{"formula": "MgO", "sg": "Fm-3m", "case": "Li on Mg's site, in its lowest form at each charge", "xc": "DD-r2SCAN", "remark": "not checked against measurements", "transition level ε(+1/0) measured from the VBM [eV]": 1.00, "d(ET − EV)/dp, +1/0 level [meV/GPa]": -12, "pressure coefficient of EC − ε(+1/0) [meV/GPa]": 76}
{"formula": "amorphous Si3N4 surface with 4.3 NH2 nm⁻² and 4.3 NH nm⁻²", "case": "reaction [C7H5O2]* + Ru(tmm)(CO)3 → [C7H5O2]Ru(tmm)(CO)2* + CO (Ru(tmm)(CO)3 = tricarbonyl(trimethylenemethane)ruthenium) at a full inhibitor layer of benzoic acid (bound by PhCOOH + NH2* → C7H5O2* + NH3; 4.3 per nm²), 1.16 nm² surface unit cell, gas-phase pressure of 10 Pa", "xc": "transition-state theory on ωB97M-V//r2SCAN+rVV10", "remark": "not checked against measurements; from a constrained structure, not a true saddle; its edge-sharing tetrahedra may be unusually reactive; one patch of a glass that a learned potential made; the final products' energy is unknown; the slab has a lower form; with estimated vibrations", "log10 of the net turnover frequency in s⁻¹ at 150 °C, neglecting competing reactions": -58.6, "log10 of the net turnover frequency in s⁻¹ at 250 °C, neglecting competing reactions": -47.4, "log10 of the net turnover frequency in s⁻¹ at 350 °C, neglecting competing reactions": -39.8}